Simulation summary

A C atom (in C3H9Si; bonded to 3 H and Si; one of 3 alike) of reacted SiMe3Cl (split into C3H9Si (on O) and Cl (on Pt)) on Pt(111) surface with a 1/4 ML (2×2) oxygen overlayer in fcc hollow sites (adsorbate coverage of 0.94 per nm²) was studied in PBEsol ΔSCF on r2SCAN+rVV10 geometries (remark: its lab check passed, but had no case like this; other products may be lower), where its C 1s core-level binding energy (CLBE, Fermi-level reference, aligned to one measured peak) equals 283.24 eV. A C atom (in C6H18ClGaSbSi2; bonded to 3 H and Si; one of 6 alike) of the adsorbed product of the step O-GaCl2* + Sb(SiMe3)3 → O-GaCl(Sb(SiMe3)2)* + SiMe3Cl (earlier: GaCl3 monomer binds at O-H and loses Cl as HCl) on α-cristobalite SiO₂ (101) with silanol number α_OH = 4.9 nm⁻² (single silanols) (adsorbate coverage of 0.61 per nm²) was studied in r2SCAN ΔSCF on r2SCAN+rVV10 geometries (remark: its lab check passed, but had no case like this; the product may have lower forms; less sure, as electrons probably drifted into a level that the hole pulls down), where its binding energy E_b of the carbon 1s level with respect to the vacuum level of the surface without adsorbates (calibrated to one measured line) equals 289.61 eV. A C atom (in C4H13N2OSn; bonded to 3 H and N; C-N 1.46 Å; one of 2 alike) of the adsorbed product of the step O-Sn(NMe2)3* + H2O → O-Sn(NMe2)2(OH)* + HNMe2 (earlier: Sn(NMe2)4 binds at O-H and loses NMe2 as HNMe2) on amorphous InGaZnO₄ with 6.9 OH groups/nm² (adsorbate coverage of 0.86 per nm²) was studied in PBEsol ΔSCF on r2SCAN+rVV10 geometries (remark: its lab check passed, but had no case like this; one small patch, and a learned potential made the glass; the surface is metastable, as it has a lower form; the product may have lower forms), where its binding energy E_b of the carbon 1s level with respect to the vacuum level of the surface without adsorbates (calibrated to one measured line) equals 289.67 eV. Within PBEsol ΔSCF on r2SCAN+rVV10 geometries, a C atom (in a molecule with no bond to the surface; bonded to 2 H, C and Ru; one of 2 alike) of intact adsorbed tricarbonyl(2,3-dimethylbutadiene)ruthenium on amorphous Al₂O₃ with 7.2 OH groups/nm² (adsorbate coverage of 0.90 per nm²) (remark: its lab check passed, but had no case like this; one small patch, and a learned potential made the glass; the surface is metastable, as it has a lower form) is found to have a binding energy E_b of the carbon 1s level with respect to the vacuum level of the surface without adsorbates (calibrated to one measured line) of 289.42 eV. A C atom (in C5H5Mg; bonded to H, 2 C and Mg; one of 5 alike) of the adsorbed product of the step O-H* + MgCp2 → O-Mg(C5H5)* + CpH on hydroxylated monoclinic HfO2(-111), with 2.3 terminal OH, 2.3 bridging OH and 2.3 H2O per nm² (coverage 0.76 per nm²) was studied in r2SCAN ΔSCF on r2SCAN+rVV10 geometries (remark: its lab check passed, but had no case like this; the product may have lower forms), where its binding energy E_b of the carbon 1s level with respect to the vacuum level of the surface without adsorbates (calibrated to one measured line) equals 288.85 eV. Within PBEsol ΔSCF on r2SCAN+rVV10 geometries, a C atom (bonded to H, 2 C and Ru; one of 6 alike) of intact adsorbed Ru(EtCp)2 on bare, distorted (100) surface of cubic TaN (adsorbate coverage of 0.65 per nm²) (remark: its lab check passed, but had no case like this; the thin slab distorts; the surface is metastable, as it has a lower form; a lower magnetic state wasn't used; partly dissociated, with a bond stretched by over 18%; the slab is probably too thin, so it may be 0.4 eV off; a bond of the surface opens; a charge-transfer final state, so the main line may lie higher) is found to have a C 1s core-level binding energy (CLBE, Fermi-level reference, aligned to one measured peak) of 284.61 eV. Within r2SCAN ΔSCF on r2SCAN+rVV10 geometries, a C atom (bonded to 3 H and C) of intact adsorbed acetic acid on clean Si(111)(2×2), adatom–rest-atom model (adsorbate coverage of 0.65 per nm²) (remark: the real surface's full reconstruction is left out; at best metastable, as a reacted form is lower; a bond of the surface opens) is found to have a binding energy E_b of the carbon 1s level with respect to the vacuum level of the surface without adsorbates (calibrated to one measured line) of 289.66 eV. Within PBEsol ΔSCF on r2SCAN+rVV10 geometries, a C atom (in C6H8N, which has no bond to the surface; bonded to 2 C and N) of reacted aniline (turned into C6H8N (with H from the slab, with no bond to the surface)) on (0001) face of GaN with three quarters of its outermost gallium atoms bound to OH and the remainder to H₂O (adsorbate coverage of 0.95 per nm²) (remark: its lab check passed, but had no case like this; the slab has an unscreened polarization field; the surface is metastable, as it has a lower form; the slab's own field lowers the top's lines by roughly 0.2 eV against the substrate's; other products may be lower) is found to have a binding energy E_b of the carbon 1s level with respect to the vacuum level of the surface without adsorbates (calibrated to one measured line) of 291.24 eV. Within PBEsol ΔSCF on r2SCAN+rVV10 geometries, a C atom (in C4F6; bonded to 2 F and C, and to Si of the surface) of reacted hexafluorobutadiene (inserted into a surface Ge-Si bond) on dimer-reconstructed Si₀.₅Ge₀.₅(100) bearing OH on Si and H on Ge in all dimers, in an alternating left-right pattern along the row (adsorbate coverage of 0.82 per nm²) (remark: its lab check passed, but had no case like this; one random arrangement of the alloy; other products may be lower) is found to have a binding energy E_b of the carbon 1s level with respect to the vacuum level of the surface without adsorbates (calibrated to one measured line) of 293.03 eV. Within PBEsol ΔSCF on r2SCAN+rVV10 geometries, a surface C atom (bonded to 3 C, and to Hf of the adsorbate; 0.1 Å above the adsorbate-free surface's top heavy atom) beside reacted Hf(NMe2)4 (split into C8H23HfN4 (on C) and H (on C)) on bare diamond(100), with symmetric dimers (2×1) (coverage 0.99 per nm²) (remark: its lab check passed, but had no case like this; other products may be lower) is found to have a binding energy E_b of the carbon 1s level with respect to the vacuum level of the surface without adsorbates (calibrated to one measured line) of 289.01 eV and a C 1s core-level shift with respect to the substrate line of -2.05 eV. Within PBEsol ΔSCF on r2SCAN+rVV10 geometries, a C atom (in C2H5; bonded to 3 H and C; one of 2 alike) of the adsorbed product of the step ZnEt* → Zn* + Et* (earlier: ZnEt2 dissociates at its bond to Et) on clean Ge(100)-p(2×2) surface with asymmetric dimers (adsorbate coverage of 0.78 per nm²) (remark: its lab check passed, but had no case like this; the product may have lower forms) is found to have a binding energy E_b of the carbon 1s level with respect to the vacuum level of the surface without adsorbates (calibrated to one measured line) of 289.43 eV. A C atom (in C10H14CuO4; bonded to H and 2 C, and to Cu of the surface) of the adsorbed product of the step Cu(acac)2 → Cu(acac)* + acac* on clean Cu(111) surface (adsorbate coverage of 1.14 per nm²) was studied in RPBE ΔSCF on r2SCAN+rVV10 geometries (remark: its lab check passed, but had no case like this; the product may have lower forms), where its C 1s core-level binding energy (CLBE, Fermi-level reference, aligned to one measured peak) equals 283.85 eV. Within HSE06 ΔSCF on r2SCAN+rVV10 geometries, a C atom (in CHO2; bonded to H and 2 O) of reacted HCOOH (split into CHO2 (on La) and H (on O)) on hydroxylated hexagonal La₂O₃(0001) surface at a coverage of 10.0 OH nm⁻² (adsorbate coverage of 0.83 per nm²) (remark: its lab check passed, but had no case like this; one of several forms of this termination; the surface is metastable, as it has a lower form; other products may be lower; a little less sure, as it converged slowly) is found to have a binding energy E_b of the carbon 1s level with respect to the vacuum level of the surface without adsorbates (calibrated to one measured line) of 292.16 eV. Within PBEsol ΔSCF on r2SCAN+rVV10 geometries, a C atom (bonded to H and 2 C, and to 2 Mo of the surface) of intact adsorbed 2,2,6,6-tetramethyl-3,5-heptanedione (enol) on bare Mo(110) (coverage 0.65 per nm²) (remark: its lab check passed, but had no case like this) is found to have a C 1s core-level binding energy (CLBE, Fermi-level reference, aligned to one measured peak) of 284.42 eV. A C atom (bonded to 3 H and Si) of intact adsorbed SiMeCl3 on bare TiN(100) (coverage 0.86 per nm²) was studied in r2SCAN ΔSCF on r2SCAN+rVV10 geometries (remark: its lab check passed, but had no case like this; at best metastable, as a reacted form is lower), where its C 1s core-level binding energy (CLBE, Fermi-level reference, aligned to one measured peak) equals 285.13 eV. Within PBEsol ΔSCF on r2SCAN+rVV10 geometries, a C atom (in C4FeO4; bonded to O and Fe; one of 4 alike) of the adsorbed product of the step Fe(CO)5 → Fe(CO)4* + CO on NH₂/NH-terminated β-Si₃N₄(0001) with 6.0 NH₂ nm⁻² and 6.0 NH nm⁻² (adsorbate coverage of 0.67 per nm²) (remark: its lab check passed, but had no case like this; the product may have lower forms; less sure, as electrons probably drifted into a level that the hole pulls down) is found to have a binding energy E_b of the carbon 1s level with respect to the vacuum level of the surface without adsorbates (calibrated to one measured line) of 290.75 eV. A C atom (in C3H10NOSn; bonded to 3 H and Sn) of the adsorbed product of the step O-SnMe(NMe2)2* + H2O → O-SnMe(NMe2)(OH)* + HNMe2 (earlier: SnMe(NMe2)3 binds at O-H and loses NMe2 as HNMe2) on hydroxylated wurtzite ZnO(0001) with a bridging OH density of 5.6 × 10¹⁴ cm⁻² (adsorbate coverage of 0.92 per nm²) was studied in r2SCAN ΔSCF on r2SCAN+rVV10 geometries (remark: its lab check passed, but had no case like this; the slab has an unscreened polarization field; the slab's own field lowers the top's lines by roughly 0.2 eV against the substrate's; the product may have lower forms), where its binding energy E_b of the carbon 1s level with respect to the vacuum level of the surface without adsorbates (calibrated to one measured line) equals 287.75 eV. Within r2SCAN ΔSCF on r2SCAN+rVV10 geometries, a C atom (bonded to 3 H and N; one of 6 alike) of intact adsorbed HfCp(NMe2)3 on bare InP(110) (coverage 0.68 per nm²) (remark: its lab check passed, but had no case like this) is found to have a binding energy E_b of the carbon 1s level with respect to the vacuum level of the surface without adsorbates (calibrated to one measured line) of 291.15 eV. A C atom (bonded to 2 H, O and C) of intact adsorbed EtOH on pristine β-Ga₂O₃(010) (adsorbate coverage of 0.73 per nm²) was studied in PBEsol ΔSCF on r2SCAN+rVV10 geometries (remark: its lab check passed, but had no case like this; the surface is metastable, as it has a lower form), where its binding energy E_b of the carbon 1s level with respect to the vacuum level of the surface without adsorbates (calibrated to one measured line) equals 292.57 eV. A C atom (in C5H7O2; bonded to 3 H and C; one of 2 alike) of reacted acetylacetone (enol) (split into C5H7O2 (on Zr) and H (on O)) on ZrO₂(001) (monoclinic, clean surface) (adsorbate coverage of 0.93 per nm²) was studied in PBEsol ΔSCF on r2SCAN+rVV10 geometries (remark: its lab check passed, but had no case like this; the surface is metastable, as it has a lower form; other products may be lower), where its binding energy E_b of the carbon 1s level with respect to the vacuum level of the surface without adsorbates (calibrated to one measured line) equals 290.75 eV. Within RPBE ΔSCF on r2SCAN+rVV10 geometries, a C atom (in C4F2; bonded to 2 C, and to 3 Ta of the surface) of reacted hexafluorobutadiene (split into 4 × F (on Ta) and C4F2 (on Ta)) on clean Ta(110) surface (adsorbate coverage of 0.81 per nm²) (remark: its lab check passed, but had no case like this; other products may be lower) is found to have a C 1s core-level binding energy (CLBE, Fermi-level reference, aligned to one measured peak) of 283.81 eV. A C atom (in C2H5; bonded to 3 H and C) of the adsorbed product of the step ZnEt* → Zn* + Et* (earlier: ZnEt2 dissociates at its bond to Et) on clean Co(0001) surface (adsorbate coverage of 1.19 per nm²) was studied in RPBE ΔSCF on r2SCAN+rVV10 geometries (remark: its lab check passed, but had no case like this; the product may have lower forms), where its C 1s core-level binding energy (CLBE, Fermi-level reference, aligned to one measured peak) equals 284.64 eV. A C atom (in C4H10AlO; bonded to 3 H and C; one of 2 alike) of the adsorbed product of the step O-H* + AlMe2(OiPr) → O-AlMe(OiPr)* + CH4 on amorphous Ta₂O₅ with 4.7 OH groups/nm² (adsorbate coverage of 0.79 per nm²) was studied in HSE06 ΔSCF on r2SCAN+rVV10 geometries (remark: its lab check passed, but had no case like this; one small patch, and a learned potential made the glass; the surface is metastable, as it has a lower form; the product may have lower forms), where its binding energy E_b of the carbon 1s level with respect to the vacuum level of the surface without adsorbates (calibrated to one measured line) equals 289.35 eV. Within RPBE ΔSCF on r2SCAN+rVV10 geometries, a C atom (bonded to 3 H and N) of intact adsorbed MeNH2 on bare TiSi₂ (001) substrate (C54 phase) (adsorbate coverage of 0.64 per nm²) (remark: its lab check passed, but had no case like this; the thin slab distorts; the surface is metastable, as it has a lower form) is found to have a C 1s core-level binding energy (CLBE, Fermi-level reference, aligned to one measured peak) of 286.59 eV.